DFT results

Q: What does hybrid DFT (HSE06) give for an O atom (bonded to 1 Si at 1.63 Å, 1 Hf at 2.17 Å and 1 Zr at 2.21 Å; 0.5 Å into the amorphous SiO2 from the SiO2/Hf0.5Zr0.5O2 interface nearest the channel's upper face) in a stack of Hf0.5Zr0.5O2/SiO2 on Si(001) (remark: one small model of the interface)?
A: The ground-state IAO charge of O is -0.89 e.

Task: estimate the hybrid DFT (HSE06) result for an O atom (bonded to 2 Si at 1.62 to 1.63 Å with an angle of 137°; 5.7 Å into the amorphous SiO2 from the interface) in a stack of SiO₂ on strain-free, (001)-oriented Si₀.₅Ge₀.₅ (remark: one small model of the interface; the alloy is an ordered stand-in).
Answer: ground-state IAO charge of O -0.92 e